Computed values

| Formula | Symmetry | System | Functional | Result |
|---|---|---|---|---|
| tetragonal Ag3In | I4/mmm | - | r2SCAN | in-plane ρ0 × λ (⊥ c) 9.132 10⁻¹⁶ Ω m²; ρ0 × λ (∥ c) 8.818 10⁻¹⁶ Ω m² |
| SrIn3 | R-3m | - | r2SCAN | in-plane ρ0 × λ (⊥ c) 22.24 10⁻¹⁶ Ω m²; ρ0 × λ (∥ c) 23.40 10⁻¹⁶ Ω m² |
| tetragonal Ti3Ru2Au | P4/mmm | - | PBEsol | in-plane ρ0 × λ (⊥ c) 9.179 10⁻¹⁶ Ω m²; ρ0 × λ (∥ c) 15.39 10⁻¹⁶ Ω m²; Poisson's ratio from the Hill-averaged bulk and shear moduli 0.343; polycrystalline longitudinal elastic wave velocity vl 5.383 km s⁻¹; polycrystalline shear wave velocity 2.632 km s⁻¹; elastic Debye temperature θD 356.8 K |
| Lu2WMo | P4mm | on the lattice of Sc2WMo | r2SCAN | in-plane ρ0 × λ (⊥ c) 12.27 10⁻¹⁶ Ω m²; ρ0 × λ (∥ c) 16.19 10⁻¹⁶ Ω m² |
| rhombohedral La2PtSe | R-3m | - | PBEsol | in-plane ρ0 × λ (⊥ c) 25.82 10⁻¹⁶ Ω m²; ρ0 × λ (∥ c) 65.94 10⁻¹⁶ Ω m²; Poisson's ratio from the Hill-averaged bulk and shear moduli 0.333; polycrystalline longitudinal elastic wave velocity vl 3.579 km s⁻¹; polycrystalline shear wave velocity 1.792 km s⁻¹; elastic Debye temperature θD 198.6 K |
| Ti2AgZn | I4/mmm | - | r2SCAN | in-plane ρ0 × λ (⊥ c) 5.632 10⁻¹⁶ Ω m²; ρ0 × λ (∥ c) 12.59 10⁻¹⁶ Ω m² |
| trigonal LuAu2AgGa2 | P-3m1 | - | PBEsol | in-plane ρ0 × λ (⊥ c) 10.83 10⁻¹⁶ Ω m²; ρ0 × λ (∥ c) 9.712 10⁻¹⁶ Ω m²; Poisson's ratio from the Hill-averaged bulk and shear moduli 0.359; polycrystalline longitudinal elastic wave velocity vl 3.513 km s⁻¹; polycrystalline shear wave velocity 1.650 km s⁻¹; elastic Debye temperature θD 211.3 K |
| trigonal Sc3GeS2 | P-3m1 | - | PBEsol | in-plane ρ0 × λ (⊥ c) 16.39 10⁻¹⁶ Ω m²; ρ0 × λ (∥ c) 24.72 10⁻¹⁶ Ω m²; Poisson's ratio from the Hill-averaged bulk and shear moduli 0.261; polycrystalline longitudinal elastic wave velocity vl 6.333 km s⁻¹; polycrystalline shear wave velocity 3.600 km s⁻¹; elastic Debye temperature θD 453.4 K |
| tetragonal VCuAl | I4mm | - | r2SCAN | in-plane ρ0 × λ (⊥ c) 11.12 10⁻¹⁶ Ω m²; ρ0 × λ (∥ c) 23.59 10⁻¹⁶ Ω m² |
| CaY3 | P4/mmm | - | PBEsol | in-plane ρ0 × λ (⊥ c) 17.40 10⁻¹⁶ Ω m²; ρ0 × λ (∥ c) 19.36 10⁻¹⁶ Ω m²; total-energy difference E − E_P-6m2 18.52 meV/atom |
| tetragonal SrScAs | P4/nmm | - | PBEsol | in-plane ρ0 × λ (⊥ c) 43.36 10⁻¹⁶ Ω m²; ρ0 × λ (∥ c) 27.97 10⁻¹⁶ Ω m²; Poisson's ratio from the Hill-averaged bulk and shear moduli 0.143; polycrystalline longitudinal elastic wave velocity vl 3.555 km s⁻¹; polycrystalline shear wave velocity 2.295 km s⁻¹; elastic Debye temperature θD 247.3 K |
| cubic ReO3 | - | +1% [111] uniaxial strain | r2SCAN | in-plane ρ0 × λ (⊥ c) 13.15 10⁻¹⁶ Ω m²; ρ0 × λ (∥ c) 12.81 10⁻¹⁶ Ω m²; E_strain 0.844 meV/atom; axial stress under uniaxial loading (tensile positive) 2.061 GPa |
| rhombohedral Mg2NiCu3 | R-3m | - | PBEsol | in-plane ρ0 × λ (⊥ c) 11.13 10⁻¹⁶ Ω m²; ρ0 × λ (∥ c) 14.64 10⁻¹⁶ Ω m²; Poisson's ratio from the Hill-averaged bulk and shear moduli 0.298; polycrystalline longitudinal elastic wave velocity vl 5.508 km s⁻¹; polycrystalline shear wave velocity 2.955 km s⁻¹; elastic Debye temperature θD 411.7 K |
| tetragonal Ni2CuTi | I4/mmm | - | PBEsol | in-plane ρ0 × λ (⊥ c) 14.34 10⁻¹⁶ Ω m²; ρ0 × λ (∥ c) 9.238 10⁻¹⁶ Ω m² |
| tetragonal BaMgAg2In | I-4m2 | - | PBEsol | in-plane ρ0 × λ (⊥ c) 13.14 10⁻¹⁶ Ω m²; ρ0 × λ (∥ c) 22.85 10⁻¹⁶ Ω m²; Poisson's ratio from the Hill-averaged bulk and shear moduli 0.362; polycrystalline longitudinal elastic wave velocity vl 3.229 km s⁻¹; polycrystalline shear wave velocity 1.501 km s⁻¹; elastic Debye temperature θD 170.7 K |
| tetragonal LaZn3Si | P4mm | - | PBEsol | in-plane ρ0 × λ (⊥ c) 18.24 10⁻¹⁶ Ω m²; ρ0 × λ (∥ c) 18.91 10⁻¹⁶ Ω m²; Poisson's ratio from the Hill-averaged bulk and shear moduli 0.210; polycrystalline longitudinal elastic wave velocity vl 5.086 km s⁻¹; polycrystalline shear wave velocity 3.080 km s⁻¹; elastic Debye temperature θD 384.9 K |
| rhombohedral VTaC | R3m | - | r2SCAN | in-plane ρ0 × λ (⊥ c) 15.01 10⁻¹⁶ Ω m²; ρ0 × λ (∥ c) 12.04 10⁻¹⁶ Ω m² |
| NbRhPtCu | I-4m2 | - | r2SCAN | in-plane ρ0 × λ (⊥ c) 14.27 10⁻¹⁶ Ω m²; ρ0 × λ (∥ c) 7.987 10⁻¹⁶ Ω m² |
| rhombohedral SrAg2Zn | R3m | - | r2SCAN | in-plane ρ0 × λ (⊥ c) 10.86 10⁻¹⁶ Ω m²; ρ0 × λ (∥ c) 27.56 10⁻¹⁶ Ω m² |
| trigonal La2Rh | P-3m1 | - | SOGGA | in-plane ρ0 × λ (⊥ c) 16.21 10⁻¹⁶ Ω m²; ρ0 × λ (∥ c) 13.84 10⁻¹⁶ Ω m² |
| rhombohedral SrNiCuGa | R3m | - | r2SCAN | in-plane ρ0 × λ (⊥ c) 8.513 10⁻¹⁶ Ω m²; ρ0 × λ (∥ c) 36.01 10⁻¹⁶ Ω m² |
| tetragonal YScZn2 | P4/mmm | - | r²SCAN+D3(BJ) | in-plane ρ0 × λ (⊥ c) 11.42 10⁻¹⁶ Ω m² |
| tetragonal TiIr2Au | P4/mmm | at the lattice parameters of TiIr2Cu | PBEsol | in-plane ρ0 × λ (⊥ c) 9.404 10⁻¹⁶ Ω m²; ρ0 × λ (∥ c) 11.96 10⁻¹⁶ Ω m² |
| anti-NiAs-type NbN | - | -1.6% [0001] uniaxial strain | PBEsol | in-plane ρ0 × λ (⊥ c) 22.10 10⁻¹⁶ Ω m²; ρ0 × λ (∥ c) 14.48 10⁻¹⁶ Ω m²; E_strain 4.880 meV/atom; axial stress under uniaxial loading (tensile positive) -9.398 GPa |